a F adatom on W(100) was studied in transition-state theory on RPBE (remark: the same calculation in r2SCAN+rVV10 missed its lab check on barriers; the prefactor is assumed, and may be tenfold off), where its rate constant k_hop(25 °C) per path, easiest direction equals 5.2e+09 s⁻¹, its rate constant k_hop(100 °C) per path, easiest direction equals 2.7e+10 s⁻¹, its rate constant k_hop(250 °C) per path, easiest direction equals 1.9e+11 s⁻¹ and its rate constant k_hop(400 °C) per path, easiest direction equals 6.1e+11 s⁻¹.
Within r2SCAN+rVV10, the reaction Ge-S + NH3 → Ge-NH2 + H-S of one molecule with one Ge-S bond in GeS2 with an amorphous structure (at one 2.42 Å bond picked for a low product, with the attacked Ge bonded to 2 S, and the leaving S to 2 Ge at an angle of 89° to the bond, with the molecule beside it, before it reacts) (remark: a learned potential made the glass) is found to have a Bader atomic charge Q of the attacked germanium centre of 0.97 e, an atoms-in-molecules (AIM) net charge of the leaving sulfur of -0.77 e, an AIM charge on the nitrogen atom from the reactant molecule of -1.30 e and a Bader charge of the transferred hydrogen of 0.46 e.
An O atom (bonded to 1 In and 3 Zn at 1.92 to 2.13 Å) in amorphous indium zinc oxide with an atomic In:Zn ratio of 1:3 (defect-free, quenched sample 6) was studied in r2SCAN (remark: such values missed their lab check; a learned potential made the glass; the sign means little, as η is near 1), where its ¹⁷O quadrupole coupling constant (C_Q) equals 1.93 MHz and its electric field gradient asymmetry parameter equals 0.99.
Within r2SCAN+rVV10, the etch step (*O)2SiCl2 + HCl(g) + H2O(g) → (*O)SiCl3 + *OH + H2O(g) (HCl breaking the Si-O back bond, with H2O as the proton's relay; once the site has reacted with 1 HCl) on amorphous SiO2 slab terminated with OH at an areal density of 4.1 nm⁻² (at the Si that starts bonded to O at 1.60, O at 1.61, Cl at 2.02 and Cl at 2.04 Å, whose 1.61 Å bond breaks, 1.45 nm² cell) (remark: a proton is already shared or passed in the adsorbed state; one patch of a glass that a learned potential made; one site of one small amorphous model; the surface is metastable, as it has a lower form) is found to have a change in zero-point energy from the adsorbed reactant to the transition state of 0.07 eV and a zero-point vibrational energy (ZPVE) correction to the coadsorption energy of the two unreacted molecules of 0.14 eV.
Within RPBE//rev-vdW-DF2, SiH2I2 on the Si-terminated CoSi2(111) surface with a precoverage of 3.4 EtCp per nm² (1.49 nm² cell) (remark: the same calculation in rev-vdW-DF2 missed its lab check on clean surfaces; the layer has a lower arrangement that the search missed) is found to have an adsorption energy E_ads (negative = bound) of 0.32 eV.
Within LAK, tetragonal LaCu2Si2 (#139) (remark: not checked against measurements) is found to have a ballistic-limit conductance per cross-sectional area, current crossing the (001) plane of 0.494 ×10¹⁵ S/m², a ballistic-limit conductance per cross-sectional area, current crossing the (100) plane of 0.477 ×10¹⁵ S/m², a ballistic-limit conductance per cross-sectional area, current crossing the (110) plane of 0.449 ×10¹⁵ S/m², a ballistic-limit conductance per cross-sectional area, current crossing the (101) plane of 0.482 ×10¹⁵ S/m², a ballistic-limit conductance per cross-sectional area, current crossing the (111) plane of 0.458 ×10¹⁵ S/m² and a direction-averaged specific Sharvin conductance of 0.484 ×10¹⁵ S/m².
Within DD-PBE0 on HSE06 geometries, the Vac_O–Ti_Hf center in ferroelectric orthorhombic HfO2 (charge -1, spin 1/2, on the O site with 4 Hf at a mean 2.18 Å, about C1 symmetry, nucleus: Ti with 6 O at 1.99 to 2.56 Å, part of the defect and with the most spin) (remark: transition-metal guests' couplings missed their lab check; much of the isotropic part may be the PAW potential's error; the electron may be partly the host's own; the orbital term is left out, and may be large) is found to have a ⁴⁷Ti isotropic hyperfine coupling constant of 36.8 MHz.
A suspended (111)-oriented film, 1.19 nm in thickness, of cubic Ag (#225) (5 atomic layers, with 6.9 O atoms/nm² adsorbed in an ordered layer on the top face) was studied in PBEsol on rescaled r2SCAN geometries (remark: not checked against measurements), where its surface binding energy per adsorbed O atom with respect to ½ O2 (negative if favourable, not ZPE-corrected) equals -0.09 eV.
A W_Al center in luzonite Ga3AlAs4 (#215) (an ordered alloy) was studied in r2SCAN, where its tungsten Bader net charge at a total defect charge of +1 equals 1.00 e and its tungsten Bader net charge at a total defect charge of -1 equals 0.74 e.
A Cu_Cd center in sphalerite-type CdTe (in its lowest form at each charge) was studied in DD-r2SCAN (remark: not checked against measurements), where its lowest principal elastic dipole moment at charge 0 (positive sign: defect expands the lattice) equals -7.4 eV, its middle principal value of the elastic dipole tensor P_ij at q = 0 (positive = expands the crystal) equals -4.8 eV and its elastic dipole tensor, max. principal value (q = 0, > 0 for expansion) equals -4.8 eV.
a single O atom inserted into amorphous Ru50Ti50 (mean over cells) was studied in r2SCAN (remark: not checked against measurements; a learned potential made the glass), where its zero-point correction to the solution energy at the most stable site (from triplet O2 gas) equals 0.03 eV, its zero-point correction to the activation energy of permeation (from triplet O2 gas) equals 0.01 eV and its ZPE correction to E_D equals -0.02 eV.
Within rev-vdW-DF2, the decomposition of adsorbed WOCl4 to adsorbed WCl4 and adsorbed O on silicon-terminated tetragonal WSi2(112) with 14.5 extra silicon atoms preadsorbed per square nanometer (1.24 nm² cell) (remark: this method missed its lab check on clean surfaces' barriers; the surface itself rearranges; the layer rearranges into a lower form than its reference; the barrier may be too high, as the path starts above the reactants' lowest state; the saddle has no imaginary mode on a rigid slab; the search may have missed a lower arrangement of the layer; further bonds break past the saddle) is found to have an E_TS − E_IS, with the adsorbed reactant as initial state of 0.56 eV.